Computed values

With PBEsol, we obtain for the neutral C interstitial in Ti10PdSb5 (space group C2) (32-atom host supercell, chemical potentials taken from the elemental phases) a defect formation energy of 1.11 eV.

With HSE06, we obtain for a neutral Sc monovacancy in Sc2AsTe (space group P63/mmc) (32-atom host supercell, chemical potentials taken from the elemental phases) (remark: doubtful: it includes the strain energy of another functional's geometry) a defect formation energy of 2.37 eV.

Calculations on a neutral K monovacancy in CsKO2 (space group C2/c) (32-atom host supercell, chemical potentials taken from the elemental phases) with r2SCAN (remark: doubtful: the cell's symmetry or starting geometry may have kept it from a lower structure) yield a defect formation energy of 2.22 eV.

Calculations on a neutral Te-on-Hg antisite (next to 2 S and 2 Te) in Hg2Zn2STe3 (space group Cm) (32-atom cell, from the pure elements) with r2SCAN yield a defect formation energy of 1.64 eV.